Calculated properties

DFT (LDA) run on YN, slab model of the (001) surface, about 7 Å thick, with indium in place of the outermost yttrium (remark: doubtful) finished: density of states within about 0.2 eV of the Fermi level = 0.316 states/eV per atom
HSE03 run on orthorhombic ordered Zr0.5Ti0.5O2 (space group Pmn21, No. 31), (100) surface plane, 5.8 Å thick layer finished: ionization energy = 8.5 eV
optB88-vdW run on Al2SeS (space group P63mc), sheet, 3 layers (remark: doubtful) finished: electron affinity = 4.6 eV
DFT (LDA) run on monoclinic Fe2CoNiB2 (space group Cm, No. 8) finished: density of states within about 0.4 eV of the Fermi level = 0.781 states/eV per atom, spin polarisation near the Fermi level = -43.16 %, largest spin moment on one atom = 2.167 μB
MACE-MPA-0 (machine-learned potential) run on monoclinic TaNbO5 (space group P21/m, No. 11), (010) surface plane, 7.7 Å thick layer finished: surface energy = 0.6 J/m²
DFT-PBEsol run on monoclinic Ge2Si5 (space group Cm, No. 8) finished: calculated widest gap near the Fermi level = 0.390 eV, calculated gap between filled and empty levels = 0.390 eV
DFT-PBE run on monoclinic Mg4Zn3O7 (space group C2/m, No. 12) finished: bulk modulus = 156 GPa
DFT-PBEsol run on In2Al2S5O (space group C2), (100) surface, 18.1 Å film finished: electron affinity = 4.8 eV